Simulation summary

bixbyite In2O3, substitutional Zn impurity at the In site next to a substitutional Mg impurity at the In site, charge -1, spin 1/2, on the In site with 6 O at a mean 2.18 Å and the In site with 6 O at a mean 2.19 Å, about C1 symmetry, nucleus: In with 6 O at 2.14 to 2.26 Å, 2.26 Å from the atom with the most spin by DD-PBE0 on HSE06 geometries (remark: this charge is never the stable one) -> indium-115 quadrupole coupling constant eQV_zz/h 170 MHz, Voronoi spin population of the atom -0.005 electrons